Calculated properties

* BaNbP2 (space group R-3m): PET-MAD-S 1.6 (machine-learned potential) (remark: without LO-TO splitting) ω_max(Γ) 345 cm^-1
* CaMgV2O7 (space group C2): PET-OMAD-S (machine-learned potential) (remark: without LO-TO splitting) ω_max(Γ) 899 cm^-1
* In5Al3As4Sb4 (space group R3m): PET-OMAD-S (machine-learned potential) (remark: without LO-TO splitting) ω_max(Γ) 349 cm^-1
* La2Pt (space group Pnma): PET-MAD-S 1.6 (machine-learned potential) (remark: without LO-TO splitting) ω_max(Γ) 122 cm^-1
* ZnGaSnBi3 (space group Imm2): DFT-PBEsol (remark: without LO-TO splitting) ω_max(Γ) 175 cm^-1
* C4H6Cl10Si4 (space group P-1), under 4 GPa pressure: rVV10 (remark: without LO-TO splitting) ω_max(Γ) 3021 cm^-1
* Zr8C4O (space group P-4m2): SevenNet-0 (machine-learned potential) (remark: without LO-TO splitting) ω_max(Γ) 575 cm^-1
* Co2Pt2Ni3Al7 (space group P4/mmm): MACE-MPA-0 (machine-learned potential) (remark: without LO-TO splitting) ω_max(Γ) 354 cm^-1
* ZnHgSe2 (space group P21/m): DFT (LDA) (remark: without LO-TO splitting) ω_max(Γ) 255 cm^-1
* WCuNi6 (space group P4/mmm): EAM (force field) (remark: without LO-TO splitting) ω_max(Γ) 310 cm^-1
* Li3PdGa2Al3 (space group P-62m): DFT-PBEsol (remark: without LO-TO splitting) ω_max(Γ) 380 cm^-1
* AgLuS2 (space group R-3m): PET-OMat-S (machine-learned potential) (remark: without LO-TO splitting) ω_max(Γ) 272 cm^-1
* ordered MgS0.5Se0.25Te0.25 (space group P3m1), biaxial ε_∥ = +1%, (0001) plane: DFT-PBEsol (remark: without LO-TO splitting) ω_max(Γ) 353 cm^-1
* Sc5Bi (space group Cmmm): DFT-PBEsol (remark: without LO-TO splitting) ω_max(Γ) 216 cm^-1
* LaRuPb (space group P4/nmm): PET-MAD-S 1.6 (machine-learned potential) (remark: without LO-TO splitting) ω_max(Γ) 161 cm^-1
* Li3WO3H3 (space group R3): DFT-PBEsol (remark: without LO-TO splitting) ω_max(Γ) 1575 cm^-1